First-principles data

We ran r2SCAN+rVV10 on Rb3PtO2 (Pnnm) and found that its maximum local spin magnetic moment μ_spin within a sphere is 0.40 μB and its energy by which the best altermagnetic configuration is favored over the best non-altermagnetic one is -0.7 meV per magnetic atom.

We ran DFT-r2SCAN on RhPt3Zn4 (P4/mmm) and found that its R(450 nm) is 51 %, its R(550 nm) is 55 %, its R(633 nm) is 57 % and its R(650 nm) is 56 %.